First-principles data

Q: What does r2SCAN with a full core hole give for an O atom (neighbours Ga at 1.91 Å (which has 4 O), Zn at 1.93 Å (4 O), Zn at 2.13 Å (4 O), In at 2.18 Å (3 O); 2.52 Å from the defect) at an O vacancy (charge 0; the missing O was bonded to 3 In and 1 Zn; nearest metals In at 1.3 Å, In at 2.1 Å, Zn at 2.2 Å, In at 2.9 Å and Ga at 3.0 Å) in InGaZnO4 in the amorphous state (1 eV broadening applied, energy calibrant: measured ZnO peak) (remark: not checked against measurements; a learned potential made the glass)?
A: The O K-edge σ_abs at peak 1 of 3 is 0.82 Mb, the O K-edge XAS peak cross-section (peak 2 of 3) is 1.06 Mb and the σ_peak (O K-edge XAS, peak 3 of 3) is 1.12 Mb.